Computed values

## monoclinic Ti6C3S2 in #12, ε_biax = +1% in the (100) plane
r2SCAN results
volume per atom: 13 A^3/atom

## orthorhombic Nb2Co2GeTi in #26
MACE-MPA-0 (machine-learned potential) results
min. optical phonon freq. at Γ (imag. as negative): 57.08 cm-1

## hexagonal LuNiPb in #186, pressure: 8 GPa
PBEsol results
volume per atom: 18 A^3/atom

## NbWTe4, atomically thin sheet
PET-OMat-S (machine-learned potential) results
ΔEf: -0.3 eV atom⁻¹

## hexagonal Sc2BiSb in #187
HSE06 results
density of states within about 0.4 eV of the Fermi energy: 0.151 states/eV per atom

## rhombohedral SrTiH4 in #166, pressure: 8 GPa
r2SCAN results
density of states within about 0.2 eV of the Fermi energy: 0.295 states/eV per atom

## tetragonal Ba2MgCd4Al3 in #115
MACE-MPA-0 (machine-learned potential) results
volume per atom: 27 A^3/atom

## rhombohedral Al3Se2 in #166
BEEF-vdW results
ΔEf: -0.2 eV atom⁻¹

## monoclinic CdSn5Te6 in #12, ε_biax = +1% in the (001) plane
BLYP results
volume per atom: 36 A^3/atom

## cubic Sc3Te4 in #220
LDA results
volume per atom: 24 A^3/atom

## rhombohedral Na2MnTeO6 in #146, spins antiparallel between neighbouring (10-11) planes
r2SCAN results
volume per atom: 12 A^3/atom

## orthorhombic SnMgSe2 in #26
PBEsol results
ΔEf: -0.7 eV atom⁻¹

## monoclinic Ba2SiSSe3 in #11
HSE06 results
volume per atom: 30 A^3/atom

## La4ScGa3O12 in P-1, on the lattice of La4AlGa3O12
PBEsol results
elastic-constant Debye temperature TD: 518.5 K

## Hg5SSeTe3 in R3m, +1.6% biaxial strain in the (0001) plane, other dimensions held
Stillinger-Weber (force field) results
E_strain: 5.280 meV atom⁻¹
⟨σ∥⟩ (tension positive): 1.680 GPa

## triclinic FeWCl7 in #1
TPSSh results
magnetic moment: 0.3 Bohr magnetons per atom

## TaGe in F-43m
RPA@r2SCAN results
ΔEf: 1.1 eV atom⁻¹

## orthorhombic YCoAl2 in #63
r2SCAN results
bulk elastic modulus: 95 GPa

## GaF3 in R-3c
PBEsol results
remark: without LO-TO splitting
highest Γ-point phonon frequency: 641 cm-1

## orthorhombic ordered TlCuS0.5Te0.5 in #38
HSE06 results
volume per atom: 29 A^3/atom

## tetragonal tantalum dioxide (TaO2) in #88, applied [110]–[001] shear of +1.5%
PBEsol results
effective mass of electrons: 1.54 mₑ

## tetragonal ordered Hf0.5Zr0.5O2 in #88, ε_biax = -0.5% in the (001) plane
r2SCAN results
volume per atom: 11 A^3/atom

## triclinic CaAuF5 in #2
HSE06 results
volume per atom: 19 A^3/atom

## rhombohedral In6AlP5Sb2 in #160
MS-B86bl results
volume per atom: 28 A^3/atom